Simulation summary

Crystal  Symmetry  Method  Result
ordered Mg0.5Zn0.5Au  P4/mmm, #123  DFT (r2SCAN)  N(E_F) 0.23 per eV per atom
AgFr5PoO2  P4/mmm, #123  r2SCAN+rVV10  CBM effective mass 0.38 mₑ
Pd7SrBa12  R-3, #148  DFT (r2SCAN)  occupation n_5p per Ba atom 6.0; barycentre of the filled part of the Ba 5p band referenced to the Fermi energy -14.25 eV; occupation n_4d per Pd atom 9.7; barycentre of the filled part of the Pd 4d band referenced to the Fermi energy -2.79 eV
RbCu2TaSe4  Ama2  r2SCAN+rVV10  mean Rb Bader volume 29.0 Å³; mean Cu Bader volume 14.6 Å³; mean Ta Bader volume 15.0 Å³; mean Se Bader volume 33.7 Å³